optB86b-vdW gives Sc$_{4}$GaN$_{5}$ [R-3m, No. 166] (remark: doubtful: it includes the strain energy of another functional's geometry) a formation energy of -1.75 eV per atom.